{"formula": "SmAgAs₂", "sg": "Pnma", "xc": "r²SCAN", "remark": "4f levels left out", "computed energy band gap [eV]": 0.00}
{"formula": "Ga3Rh(NO2)4(NO3)16", "sg": "P1", "case": "(110) surface", "xc": "r2SCAN+rVV10", "remark": "perhaps lowered by a distortion", "E_surf [J/m^2]": 0.23}
{"formula": "Ta₂BS", "sg": "P6₃/mmc", "xc": "r2SCAN+rVV10", "formation enthalpy [eV per atom]": -0.97}
{"formula": "sodium dihydrogen phosphide", "sg": "C2/c", "case": "(001) surface", "xc": "r2SCAN+rVV10", "E_surf [J/m^2]": 0.24}
{"formula": "AgBiMo₂O₈", "sg": "C2/m", "xc": "r2SCAN+rVV10", "average volume per atom [Å3/atom]": 13.0}
{"formula": "Tb₂Ag₂GaAl₃", "sg": "P2/m", "case": "no spin", "xc": "r²SCAN", "average volume per atom [Å3/atom]": 19.6}
{"formula": "α-nickel(II) sulfide", "case": "fluorine in an interstitial position", "xc": "r²SCAN", "ΔV on adding one F atom [Å³]": 126.0, "M_tot(host cell + one F atom) − M_tot(host cell) [Bohr magnetons]": 2.99}
{"formula": "Ni3Rh2", "sg": "Immm", "xc": "r²SCAN", "square root of the Fermi-surface average of v_F² [10⁵ m/s]": 4.22, "a-axis plasma frequency [eV]": 6.97, "ħω_p,b [eV]": 5.99, "plasma frequency for light polarized along c [eV]": 4.97}